We ran r²SCAN+rVV10 on SnCo2Y (I4/mmm, no. 139) (cell parameters taken from YRh2Sn) and found that its magnetic moment per atom is 0.6 μ_B/atom.